Computed values

clean Si(001)-2×1, reaction B(CH3)3(g) → B(CH3)2* + CH3* (dissociative adsorption; the two halves go to the two atoms of one dimer) at whichever two nearby dimer atoms give the lowest path (bare Si and bare Si), 2.36 nm² cell by r2SCAN+rVV10 → B-Si distance at the transition state (a bond that the reaction forms) 2.19 Å, C-Si distance at the transition state (a bond that the reaction forms) 2.30 Å, B-C distance at the transition state (a bond that the reaction breaks) 1.68 Å